DFT results

[r2SCAN] amorphous InGaZnO4 of low density (5.24 g/cm³), O atom (bonded to 2 In, 1 Ga and 1 Zn; to 1 In, 1 Ga and 2 Zn without the defect; 2.43 Å from the defect) at an O vacancy (charge +2; the missing O was bonded to 2 In and 1 Zn; nearest metals In at 2.0 Å, In at 2.1 Å, Zn at 2.3 Å, Ga at 3.1 Å and Zn at 3.2 Å) (remark: not checked against measurements; a learned potential made the glass; includes a lasting rearrangement of the glass; without the cell's charged background, about 0.2 eV higher per unit of positive charge; with the core hole its sign may differ): initial-state oxygen 1s core-electron binding energy minus its mean value in the film without defects = 0.38 eV, defect-induced initial-state shift in the O 1s binding energy of the same atom = 0.83 eV